First-principles data

DD-r2SCAN gives the P_C–Sc_Si center in 4H-SiC (on the quasi-cubic site of C and the quasi-cubic site of Si, net spin 1 μB at charge +1 and 0 μB at charge 0) a transition level above valence band (+1/0) of 0.47 eV and a transition level below conduction band (+1/0) of 3.04 eV.
r2SCAN+rVV10 with HSE06 band edges + a hydrogenic model with r2SCAN's band mass predicts that Br_Te in rhombohedral Bi₂Te₃ in R3̄m, #166 (Wyckoff 3a site, 6-fold coordinated by Bi, mean neighbour distance 3.27 Å) (remark: spin-orbit coupling matters here, and is left out; this method missed its lab check) has a transition level above valence band (+1/0) of 0.84 eV and a transition level below conduction band (+1/0) of 0.00 eV.
r2SCAN with HSE06 band edges + a polaron self-interaction correction predicts that Be_Hf in zircon-type HfSiO₄ (remark: the host's gap may be too narrow; the carriers probably lie mostly on the host's atoms) has a transition level above valence band (-1/-2) of 1.99 eV and a transition level below conduction band (-1/-2) of 5.25 eV.
hybrid DFT (HSE06) gives La_C in Si₂CN₄ in Aea2, #41 (remark: less sure for a partly filled d or f shell; the host's gap may be too narrow; not checked against measurements) a transition level above valence band (+3/+2) of 1.31 eV, a transition level below conduction band (+3/+2) of 4.48 eV, a transition level above valence band (+2/+1) of 1.66 eV, a transition level below conduction band (+2/+1) of 4.12 eV, a transition level above valence band (+1/0) of 1.92 eV and a transition level below conduction band (+1/0) of 3.86 eV.
DD-RSH-CAM gives Feᵢ in rhombohedral LaAlO₃ in R3̄c, #167 (remark: a lower state may be missing; less sure for a partly filled d or f shell; r2SCAN misplaces the host's 4f levels; the host's gap may be too wide; this method missed its lab check) a transition level above valence band (+3/+2) of 1.98 eV, a transition level below conduction band (+3/+2) of 4.44 eV, a transition level above valence band (+2/+1) of 4.40 eV, a transition level below conduction band (+2/+1) of 2.02 eV, a transition level above valence band (+1/0) of 5.53 eV and a transition level below conduction band (+1/0) of 0.89 eV.
DD-RSH-CAM predicts that Mg_Ga in gallium nitride (GaN) (remark: a charge may not be stable; this method missed its lab check) has a transition level above valence band (+1/0) of 0.09 eV and a transition level below conduction band (+1/0) of 3.54 eV. Experimentally, GaN (P63mc) has a defect level below the conduction band of 0.6 eV (for Mg, donor).
DD-r2SCAN gives the Hf_In–V_Ga center in indium gallium zinc oxide (InGaZnO₄) in P2/m, #10 (with cation order, In site, 6×O, ⟨d⟩ = 2.19 Å, m = 0 μB (q = +2), 1 μB (q = +1), metastable structures for q = +2 and q = +1) (remark: the same atoms are lower as another defect; the spin is unsure; may be a broken-symmetry spin state) a transition level above valence band (+2/+1) of 1.34 eV and a transition level below conduction band (+2/+1) of 2.74 eV.
DD-r2SCAN gives Si on Ga's site next to Si on Ga's site in zinc-blende GaP in F-43m (in its lowest form at each charge) (remark: not checked against measurements) a transition level above valence band (+1/0) of 2.06 eV, a pressure coefficient of the transition level's height above the valence band (+1/0) of 4 meV/GPa and a pressure coefficient of the transition level's depth below the conduction band (+1/0) of -22 meV/GPa.
DD-RSH-CAM gives Niᵢ in dysprosium oxide (Dy₂O₃) in Ia3̄, #206 (remark: a lower state may be missing; less sure for a partly filled d or f shell; the carriers may be the host's own; a charge may not be stable; the host's gap may be too wide; this method missed its lab check) a transition level above valence band (+4/+2) of 0.46 eV and a transition level below conduction band (+4/+2) of 6.26 eV.
G0W0 from r2SCAN + r2SCAN relaxation energies predicts that Sb_Al in normal spinel MgAl₂O₄ (remark: an unsure finite-size correction; the host's gap may be too narrow; not converged with the cell's size; not checked against measurements) has a transition level above valence band (+2/0) of 4.87 eV.
DD-RSH-CAM gives Sn_Se in γ-InSe (Wyckoff 3a site, 3-fold coordinated by In, mean neighbour distance 2.65 Å) a transition level above valence band (+2/0) of 0.32 eV and a transition level below conduction band (+2/0) of 1.13 eV.
DD-RSH-CAM gives B_Ga in gallium aluminum nitride (GaAl₇N₈) in Cm, #8 (ordered phase of the alloy) a transition level above valence band (+1/0) of 1.27 eV and a transition level below conduction band (+1/0) of 4.71 eV.
PBEsol on r2SCAN geometries predicts that rhodium interstitial in amorphous Ta₃N₅ (most stable site in each amorphous cell, cell-averaged) (remark: not checked against measurements; a learned potential made the glass) has a transition level above valence band (+3/+1) of 0.78 eV.
DD-r2SCAN predicts that the Au_Si–Hᵢ center in Si (most stable configuration of each charge state) (remark: the spin is unsure) has a transition level above valence band (+1/0) of 0.21 eV, a pressure coefficient of the transition level's height above the valence band (+1/0) of -1 meV/GPa and a pressure coefficient of the transition level's depth below the conduction band (+1/0) of -16 meV/GPa.
DD-RSH-CAM + a hydrogenic model with r2SCAN's band mass gives Gd_Zn in magnesium zinc selenide (MgZn₃Se₄) in P4̄3m, #215 (ordered phase of the alloy) (remark: this method missed its lab check; 4f levels left out) a transition level above valence band (+1/0) of 3.34 eV and a transition level below conduction band (+1/0) of 0.03 eV.
hybrid DFT (HSE06) predicts that Sc_ad on free-standing ML 2H-MoTe₂ (remark: such values missed their lab check) has a transition level above valence band (+2/+1) of 0.24 eV, a transition level below conduction band (+2/+1) of 1.33 eV and a transition level relative to the vacuum level (+2/+1) of -4.97 eV.
PBEsol on r2SCAN geometries gives interstitial Ag in a-SiCN:H with 21 at.% H (most stable site in each amorphous cell, cell-averaged) (remark: not checked against measurements; the glass is a bond-switching model; the guest binds to a flaw of the glass in some cells) a transition level above valence band (+1/-1) of 1.24 eV.
hybrid DFT (HSE06) gives F on O's site next to Zn on Al's site in α-Al2O3 in R-3c (in its lowest form at each charge) (remark: its two charges lie on unlike sites or axes; not checked against measurements) a transition level above valence band (0/-2) of 7.53 eV, a pressure coefficient of the transition level's height above the valence band (0/-2) of 19 meV/GPa and a pressure coefficient of the transition level's depth below the conduction band (0/-2) of 32 meV/GPa.
G0W0 from r2SCAN + r2SCAN+rVV10 relaxation energies predicts that Tiᵢ in clausthalite (PbSe) (remark: a lower state may be missing; spin-orbit coupling matters here, and is left out; less sure for a partly filled d or f shell; a charge may not be stable; not converged with the cell's size; not checked against measurements) has a transition level above valence band (+4/+3) of 0.69 eV.
G0W0 from r2SCAN + r2SCAN relaxation energies gives interstitial Ti in ZrSiO4 in I41/amd (remark: a lower state may be missing; less sure for a partly filled d or f shell; an unsure finite-size correction; the host's gap may be too narrow; not converged with the cell's size; not checked against measurements) a transition level above valence band (+4/+3) of 2.33 eV.
dielectric-dependent range-separated hybrid r2SCAN gives Sb_Se defect in a free-standing 1T-ZrSe₂ monolayer (remark: such values missed their lab check) a transition level above valence band (+2/+1) of 0.62 eV, a transition level below conduction band (+2/+1) of 1.21 eV, a transition level relative to the vacuum level (+2/+1) of -5.88 eV, a transition level above valence band (+1/0) of 0.80 eV, a transition level below conduction band (+1/0) of 1.02 eV and a transition level relative to the vacuum level (+1/0) of -5.70 eV.
PBEsol on r2SCAN geometries predicts that nickel interstitial in amorphous Hf₂Si₂O₅N₂ (most stable site in each amorphous cell, cell-averaged) (remark: not checked against measurements; a learned potential made the glass; charge or spin leaves the guest in some cells; inside a band) has a transition level above valence band (+3/+2) of -0.17 eV.
G0W0 from r2SCAN + r2SCAN relaxation energies predicts that Er_Al in Al₇BN₈ in Cm, #8 (chemically ordered alloy, 4b site, 4 N neighbors, mean bond length 1.90 Å) (remark: the carriers may be the host's own; the host's gap may be too narrow; not converged with the cell's size; not checked against measurements; 4f levels left out) has a transition level above valence band (+2/0) of 1.28 eV.
G0W0 from r2SCAN + r2SCAN relaxation energies gives Pdᵢ in tungsten oxide (WO₃) in P2₁/c, #14 (remark: a lower state may be missing; less sure for a partly filled d or f shell; the host's gap is unsure; not converged with the cell's size; not checked against measurements) a transition level above valence band (+2/+1) of 2.33 eV.